DFT results

crystal; space group; case; method; computed band gap [eV]; experiment
As3PTe6; Cm; -; HSE06+D3(BJ); 0.43; -
ZnNiHf4; Cmmm; -; HSE06; 0.00; -
Ga7P2As4Sb; R3m; -; HSE06; 0.50; -
CaSrF4; P4/mmm; 1 + 1 superlattice; r2SCAN; 7.60; -
Ag2BaSiSe4; I222; -; DD-r2SCANH; 1.63; Ag2BaSiSe4 (tetragonal, I-42m): band gap = 1.83 eV
RbNaTa2O6; Fm-3m; -; r2SCANh; 3.40; -
AlNi2Mg; P4/mmm; +1.5% uniaxial strain along [110]; HSE12s; 0.00; -
Al3GaAsSb3; R3m; -; evGW@r2SCAN; 1.25; -
SnCdLi2SeSTe2; Cm; -; HSE06; 1.44; -
Heusler Co2FeGe; -; -; AM05+SOC; 0.00; -
La2Ge2Se; R-3m; at 8 GPa; r2SCAN; 0.00; -
Pd2P4S5O7; P1; -; vdW-DF2; 1.04; -
Cd3SbClI2; Pm; -; HSE12s; 1.33; -
GaAlCo4Fe2C2; I4/mmm; -; mBEEF; 0.00; -
Ge4RuP4; P1; +3% biaxial strain in the (001) plane, other dimensions held; HSE06; 1.70; -
PbCaF4; P4/mmm; -; HSE12; 6.21; -
CuPtZr6; Pm-3; -; HSE06; 0.00; -
Ir5Sr; P6/mmm; -; HSE06; 0.00; -
NaLiAu2Pb2Te4; P2; -; N12; 0.81; -
ZnSiO3; Amm2; on the lattice of ZnGeO3; DD-r2SCANH; 6.75; -
wurtzite ZnS; -; -1.2% uniaxial strain along [11-20]; M06-SX; 3.55; unstrained ZnS (2H, P63mc): band gap = 3.91 eV (2 K, gap at Gamma)
Cs4TlI3Cl2; P1; -; HSE06; 4.72; -
TaLaO4; I4_1/a; at 1.5 GPa; HSE06; 6.37; -
La2O2Se; I4/mmm; +0.5% biaxial strain in the (001) plane; DD-RSH-CAM; 3.83; -